normal Si–O bond near the interface of SiO₂ on Si₀.₅Ge₀.₅(001) with its lattice strained to that of Si, 0.6 Å into the Si0.5Ge0.5 from interface 1, total charge 0, reaction: Si-O + NH3 → Si-NH2 + H-O | DFT-r2SCAN (remark: one path at one site in one model; the bonds that change differ from those named; more than one step, with one saddle converged; not checked against measurements) | forward barrier 1.76 eV | reverse barrier 0.25 eV